formula	space group	case	functional	result
Na2BaTc2O11P2	R32	-	HSE06 hybrid DFT	maximum local magnetic moment 1.37 Bohr magnetons; saturation magnetization 0.00 T; energy of the lowest non-ferromagnetic order relative to the ferromagnetic state -335.1 meV per magnetic atom
Cu3BaO4	Cmmm	-	HSE06 hybrid DFT	Young's modulus E from the HSE06 hybrid functional 111 GPa; HSE06 shear modulus G 43 GPa; elastic bulk modulus 87 GPa
Bi4Sn2GaAg	Cm	-	r2SCAN+rVV10	V/N 31 Å³ per atom
Ba2GeSiP4	P2/c	-	r2SCAN meta-GGA	net magnetization 0.0 μB/atom
CaNiAu5As3	P21/c	-	r2SCAN meta-GGA	calculated energy band gap 0.0 eV
NiZnLa2S6	P2_1/c	-	r2SCAN+rVV10	V/N 20 Å³ per atom
InFe2Th2	Cmmm	-	r2SCAN meta-GGA	V/N 23 Å³ per atom
TaCr3S8	P-6m2	-	r2SCAN meta-GGA	formation enthalpy -0.8 eV atom⁻¹
SnZrNiO6	Pna2_1	-	r2SCAN+U+rVV10	net magnetization 0.0 μB/atom
Sc3HfPt4PbBi3	P-43m	-	r2SCAN meta-GGA	ρ 11.77 g/cm^3; formation energy with respect to competing phases 23 meV/atom; cohesive energy 5.21 eV atom⁻¹; density of states at the Fermi level 0.01 per eV per atom
SnHgNa2 (21-30)	P6_3/mmc	-	r2SCAN+rVV10	surface formation energy 0.6 J m-2
ZnAu6Mn	P4/mmm	-	r2SCAN meta-GGA	ρ 16.05 g/cm^3; formation energy with respect to competing phases 21 meV/atom; cohesive energy 3.33 eV atom⁻¹; density of states at the Fermi level 0.32 per eV per atom
Na2Rb3SiP3 (010)	Ibam	-	r2SCAN meta-GGA	ionisation energy 1.6 eV
MoLa2BaO6	P2_1	-	r2SCAN meta-GGA	rigidity modulus 47 GPa; Young's modulus 127 GPa
manganese gallium nitride (130)	Cmcm	-	r2SCAN meta-GGA	surface formation energy 1.1 J m-2
PtNiS2	Pmc2_1	-	r2SCAN+rVV10	calculated energy band gap 0.1 eV
antiperovskite La3AlN	Pm-3m	-	derived from VASP (SCAN) and from the RPA on formation and cohesion (on r2SCAN's orbitals)	unsigned error in the DFT E_form relative to RPA 0.12 eV atom⁻¹
AlFeGe2	P-3m1	-	r2SCAN meta-GGA	maximum local magnetic moment 2.54 Bohr magnetons; magnitude of the spin polarisation P at the Fermi energy 26 %
MnY2Te4	Fd-3m	-	r2SCAN+rVV10	net magnetization 0.0 μB/atom
RuAg3Cl6	P2/m	-	r2SCAN+rVV10	calculated energy band gap 0.0 eV
V2CrO5	Cc	-	HSE06 hybrid DFT	calculated energy band gap 2.2 eV
Al3O3N	R-3m	-	HSE06 hybrid DFT	calculated direct gap Eg^dir 5.86 eV
NbHfBa2Te6	P3	-	r2SCAN meta-GGA	calculated energy band gap 0.0 eV
AgGa4GeSb3	P-43m	-	r2SCAN+D4	V/N 25 Å³ per atom
V2Ti2Zn3LiN8	P-4	double counting: fixed, bands: pbesol, kelvin: 600	PBEsol+DMFT at 600 K with a fixed double counting, paramagnetic	DMFT spectral gap in the paramagnetic state 0.0 eV; DMFT mass enhancement 1.20; DMFT electronic specific heat coefficient per formula unit 15.2 mJ/(mol K²); maximum single-axis long-lived local moment of the paramagnetic phase from DMFT 0.25 Bohr magnetons; maximum DMFT instantaneous local moment √⟨m_z²⟩ 1.62 Bohr magnetons
K8Pb2O9	P1	-	HSE06 hybrid DFT	calculated direct gap Eg^dir 2.64 eV; calculated band gap including spin-orbit coupling 2.66 eV
SnFeMn	Pnma	-	r2SCAN meta-GGA	maximum local magnetic moment 3.70 Bohr magnetons; saturation magnetization 1.53 T; magnitude of the spin polarisation P at the Fermi energy 28 %; energy of the lowest non-ferromagnetic order relative to the ferromagnetic state 86.6 meV per magnetic atom
VHf2N4	P4/nmm	-	r2SCAN meta-GGA	net magnetization 0.0 μB/atom
Li2FeO3	C2/m	-	r2SCAN+U	net magnetization 0.0 μB/atom
RuIr3O8	Immm	-	r2SCAN meta-GGA	net magnetization 0.0 μB/atom
SnOS	Pca2_1	-	r2SCAN+rVV10	calculated energy band gap 0.8 eV
Sc4N	P-3m1	-	r2SCAN meta-GGA	ρ 3.29 g/cm^3; formation energy with respect to competing phases 48 meV/atom; cohesive energy 5.01 eV atom⁻¹; density of states at the Fermi level 0.51 per eV per atom